Calculated properties

gas-phase dissociation SiMe(OEt)⁺ → SiMe⁺ + OEt; ωB97M-V//ωB97X-D3(BJ) (remark: not checked against measurements; a structure keeps a stray imaginary mode); ΔE$_{diss}$(0 K): 3.67 eV
the gas-phase dissociation PH2Cl⁻ → PHCl + H⁻; ωB97M-V//ωB97X-D3(BJ) (remark: not checked against measurements); ΔE$_{diss}$(0 K): 3.13 eV
gas-phase elimination of atomic fluorine from WF$_3$Cl⁺ yielding WF$_2$Cl⁺; ωB97M-V//ωB97X-D3(BJ) (remark: not checked against measurements; a ground state's spin is unsure); ΔE$_{diss}$(0 K): 4.97 eV
gas-phase dissociation SiCpF2⁺ (rearranged) → SiCpF + F⁺; ωB97M-V//ωB97X-D3(BJ) (remark: not checked against measurements); ΔE$_{diss}$(0 K): 15.02 eV
the gas-phase dissociation Hf(NMe2)2(OEt)⁻ → Hf(NMe2)(OEt)⁻ + NMe2; ωB97M-V//ωB97X-D3(BJ) (remark: not checked against measurements); ΔE$_{diss}$(0 K): 3.81 eV
the gas-phase dissociation GeHMe2Cl⁻ → GeMe2Cl + H⁻; ωB97M-V//ωB97X-D3(BJ) (remark: not checked against measurements; the ion is at best metastable; a dipole-bound anion wouldn't show in this basis); ΔE$_{diss}$(0 K): 2.57 eV
the gas-phase dissociation GeMe3(SiMe3)⁺ → GeMe3⁺ + SiMe3; ωB97M-V//ωB97X-D3(BJ) (remark: not checked against measurements); ΔE$_{diss}$(0 K): 1.77 eV
gas-phase dissociation ZnMe(NiPr2)⁺ → ZnMe⁺ + NiPr2; ωB97M-V//ωB97X-D3(BJ) (remark: not checked against measurements); ΔE$_{diss}$(0 K): 3.31 eV